In experiments on Cu (Fm-3m), the density is 8.93 g/cm³ (fcc) and a = 3.615 Å (ccp). GGA-PBE predicts that Cu has a density of 8.794 g/cm³, a mean distance to the nearest neighbour of 2.570 Å, a lattice constant a of 3.634 Å and a mean distance from the Cu site to its 12 nearest neighbours of 2.570 Å. GGA-PBE gives ordered Mg0.5Zn0.5Se (space group P3m1, #156) a calculated band gap of 1.54 eV. GGA-PBE gives HfS4Sn (space group Imma, #74) a calculated band gap of 0.32 eV. GGA-PBE gives C2CdGaMn6 (space group P4/mmm, #123) a density of 7.562 g/cm³, a mean distance to the nearest neighbour of 2.096 Å, a lattice constant a of 3.875 Å, a lattice constant c of 7.836 Å and a mean distance from the Cd site to its 12 nearest neighbours of 2.842 Å. Experiment gives CSi (3C, F-43m) a formation enthalpy of -62.7 kJ/mol (298 K). GGA-PBE predicts that 51R-CSi (remark: doubtful: it includes the strain energy of another functional's geometry) has a formation energy of -0.25 eV/atom. GGA-PBE gives ordered Zr0.5Hf0.5N (space group P4/mmm, #123) (remark: without LO-TO splitting) a highest zone-center phonon of 511 cm-1. GGA-PBEsol predicts that AsB2Sb (space group P3m1, #156) has a lowest optical phonon at the zone centre (negative if imaginary) of 104.8 cm⁻¹. DFT-LDA predicts that BiScSe2Te (space group R3m, #160) has an elastic constant C13 of 27.28 GPa, an elastic constant C33 of 66.32 GPa, an elastic constant C44 of 27.46 GPa and a Poisson's ratio (Hill average) of 0.254.